DFT results

Crystal; Space group; Case; Method; Remark; Result
PtSnS4; C2/m; holes; HSE06 + SOC; -; "absolute Seebeck coefficient S(T = 300 K) at doping level N = 1e+18 cm⁻³ 524 μV/K; absolute Seebeck coefficient S(T = 300 K) at doping level N = 1e+19 cm⁻³ 327 μV/K; absolute Seebeck coefficient S(T = 300 K) at doping level N = 1e+20 cm⁻³ 148 μV/K; absolute Seebeck coefficient S(T = 300 K) at doping level N = 1e+21 cm⁻³ 40 μV/K"
2H-tungsten(IV) selenide; -; -; r²SCAN + SOC; The undoped crystal's own electrons and holes change the coefficient by 10 μV/K or more up to 10¹⁸ per cm³ at 900 K, and the second set's often at heavier doping and lower temperature too. Those values hang on the gap, and on giving electrons and holes the same relaxation time. r2SCAN usually makes a gap too narrow. HSE06 gives these bands a gap of 1.40 eV; "undoped Seebeck coefficient at 600 K -181 μV/K; undoped Seebeck coefficient at 900 K -106 μV/K"
Pb3AlF9·H2O; P-1; -; r2SCAN meta-GGA; -; "RMS atomic displacement (O, a axis, 298 K) 0.122 angstrom; u_rms(O) along b at 298 K 0.135 angstrom; rms displacement of O along c at 298 K 0.134 angstrom; RMS atomic displacement (H, a axis, 298 K) 0.162 angstrom; u_rms(H) along b at 298 K 0.182 angstrom; rms displacement of H along c at 298 K 0.192 angstrom"
WZr3N6; Cmc21, No. 36; -; r2SCAN meta-GGA; -; formation energy from the elements -1.42 eV atom⁻¹